Computed values

An unsupported (110) film with a thickness of 1.7 nm, made of AuAl2 intermetallic in Fm-3m, no. 225 (8-atomic-layer-thick film) was studied in r²SCAN, where its relaxed interlayer spacing (layers 1 and 2 from the top) equals 2.103 Å, its relaxed interlayer spacing (layers 2 and 3 from the top) equals 2.122 Å and its relaxed interlayer spacing (layers 3 and 4 from the top) equals 2.117 Å.
Within r²SCAN, an unsupported (111) film with a thickness of 1.24 nm, made of titanium silicide TiSi2 in Fddd, no. 70 (axes labelled so that a is shortest and c longest, 20-layer slab, both surfaces Si-terminated, cut plane 0.28 Å above the next Si layer, 4.4 F atoms/nm² in an ordered overlayer on the upper surface) is found to have a relaxed interlayer spacing (layers 1 and 2 from the top) of 0.398 Å, a relaxed interlayer spacing (layers 2 and 3 from the top) of 0.686 Å and a relaxed interlayer spacing (layers 3 and 4 from the top) of 0.373 Å.
A free-standing 1.23 nm thick (11-20) film of Cu2Al3 in P-3m1 (6 atomic layers) was studied in r²SCAN, where its relaxed interlayer spacing (layers 1 and 2 from the top) equals 2.084 Å, its relaxed interlayer spacing (layers 2 and 3 from the top) equals 2.084 Å and its relaxed interlayer spacing (layers 3 and 4 from the top) equals 2.080 Å.
Within r²SCAN, an unsupported (10-10) film with a thickness of 1.78 nm, made of tantalum nitride Ta2N in P-3m1, no. 164 (20-atomic-layer slab with two Ta-terminated surfaces, each cleaved 0.89 Å above the underlying Ta layer) (remark: magnetic here, unlike the bulk, perhaps spuriously) is found to have a relaxed interlayer spacing (layers 1 and 2 from the top) of 0.788 Å, a relaxed interlayer spacing (layers 2 and 3 from the top) of 0.858 Å and a relaxed interlayer spacing (layers 3 and 4 from the top) of 0.900 Å.